First-principles data

GFN1-xTB (tight binding) gives InGa5P3As3 [P31m] an atomic volume of 23.4 Å3/atom.
EAM (force field) predicts that NiCoPd [P3m1] has an atomic volume of 12.6 Å3/atom.
CHGNet 0.3.0+D3(BJ) (machine-learned potential) gives YGaSe3 [P3m1] an atomic volume of 26.6 Å3/atom.
PBE+D3(BJ) gives Li2ReCl6 [R-3] an atomic volume of 20.9 Å3/atom.